1. Sr2PtZn [No. 160]: r2SCAN+rVV10 formation energy per atom -0.61 eV atom⁻¹
2. Lu7Bi8HfO32 [I4]: r2SCAN formation energy per atom -2.20 eV atom⁻¹
3. TlBi2 [P6/mmm]: r2SCAN+rVV10 formation energy per atom 0.00 eV atom⁻¹
4. Ni2Ir [No. 63]: r2SCAN formation energy per atom 0.03 eV atom⁻¹
5. Y15SnSi16 [No. 35]: r2SCAN formation energy per atom -0.81 eV atom⁻¹
6. Ca2AlNbO6 [No. 225]: r2SCAN+rVV10 formation energy per atom -3.30 eV atom⁻¹
7. TlInS2-II: r2SCAN+rVV10 formation energy per atom -0.71 eV atom⁻¹
8. Mg2NiO3 [No. 12]: r2SCAN formation energy per atom -2.37 eV atom⁻¹
9. Cd(OH)2 [No. 164]: r2SCAN+rVV10 formation energy per atom -1.19 eV atom⁻¹ [measured: formation enthalpy = -1.162 eV/atom (298 K, precipitate)]
10. Ni2SbTe2 [No. 194]: r2SCAN+rVV10 formation energy per atom -0.28 eV atom⁻¹
11. BaBiO(BO3) [No. 33]: r2SCAN formation energy per atom -2.35 eV atom⁻¹
12. MgSbO3 [No. 146]: r2SCAN formation energy per atom -1.99 eV atom⁻¹